Simulation summary

| formula | symmetry | case | method | remark | substitution energy E_sub [eV] |
|---|---|---|---|---|---|
| BaIrO5 | P-1 | Ni substituting for Ir, 1 in 4 | DFT (r2SCAN) | doubtful: the cells may be in different spin or electronic states, so their differences needn't come from the stated change | 3.22 |
| Pb5SnS5Se | P3m1 | Ag substituting for Sn, 1 in 4 | r2SCAN+rVV10 | doubtful: it includes the strain energy of another functional's geometry | 0.66 |
| CdS$_3$Se$_3$Zn$_5$ | Cm, monoclinic | B incorporated on the Zn sublattice (site 3 of 5), 1-in-15 replacement | hybrid DFT (HSE06) | doubtful: it includes the strain energy of another functional's geometry | 4.06 |
| Ca1 Pt7 Si2 Sr2 | C2/m, #12 | Sr-site Ba (Ba_Sr), on 1 of 6 sublattice sites | PET-OMat-S (machine-learned potential) | - | 0.46 |
| Ca1 La2 Si2 | P4/mbm, #127 | Si-site Zn (Zn_Si), on 1 of 12 sublattice sites | SG4 | - | 1.47 |
| In1 Te1 | Fm-3m, #225 | In-site Ca (Ca_In), on 1 of 16 sublattice sites | PET-OMat-S (machine-learned potential) | - | -2.19 |
| Ca8As5S | I-4 | Sb substituting for As (site 2 of 2), 1 in 10 | r2SCAN+SOC | doubtful: it includes the strain energy of another functional's geometry | 0.58 |
| Al1 Ca2 Ga1 | Cmcm, #63 | Al-site Si (Si_Al), on 1 of 8 sublattice sites | rev-vdW-DF2 | doubtful: it includes the strain energy of another functional's geometry | 0.15 |